{"formula": "ordered Mg0.5Zn0.5Se", "sg": "I-42d, tetragonal", "xc": "WC", "remark": "doubtful: it includes the strain energy of another functional's geometry", "relative energy vs. the P-4m2 polymorph [meV per atom]": -5.36}
{"formula": "Cd2SSe", "sg": "I-42d", "xc": "SCAN", "remark": "doubtful: it includes the strain energy of another functional's geometry", "relative energy vs. the P-4m2 polymorph [meV per atom]": -3.09}
{"formula": "chalcopyrite silver aluminum selenide", "sg": "I-42d, tetragonal", "xc": "WC", "remark": "doubtful: it includes the strain energy of another functional's geometry", "relative energy vs. the P-4m2 polymorph [meV per atom]": -33.06}
{"formula": "ordered Ga0.5Al0.5N", "sg": "I-42d, tetragonal", "xc": "MN15", "remark": "doubtful: it includes the strain energy of another functional's geometry", "relative energy vs. the P-4m2 polymorph [meV per atom]": -1.34}
{"formula": "HfZrO4", "sg": "P21/c", "xc": "PET-MAD-S 1.6 (machine-learned potential)", "relative energy vs. the P-4m2 polymorph [meV per atom]": 17.58}
{"formula": "BeZnTe2", "sg": "Pmn21, orthorhombic", "xc": "rev-vdW-DF2", "remark": "doubtful: it includes the strain energy of another functional's geometry", "relative energy vs. the P-4m2 polymorph [meV per atom]": -5.41}
{"formula": "chalcopyrite GaAlAs2", "sg": "I-42d", "xc": "LDA", "remark": "doubtful: it includes the strain energy of another functional's geometry", "relative energy vs. the P-4m2 polymorph [meV per atom]": -0.58}
{"formula": "chalcopyrite Ga0.5Al0.5P", "xc": "HSE06", "remark": "doubtful: it includes the strain energy of another functional's geometry", "relative energy vs. the P-4m2 polymorph [meV per atom]": 0.23}